Formula; Space group; System; Method; Remark; Result
tetragonal YTi₂Co₃ (110); P4/mmm; 6.3 Å thick film; HSE06 hybrid DFT; doubtful: it includes the strain energy of another functional's geometry; surface energy 1.9 J/m²
trigonal Ti₉Al₃CN₂; P3̄m1; -; r2SCAN meta-GGA; -; volume 14 Å³ per atom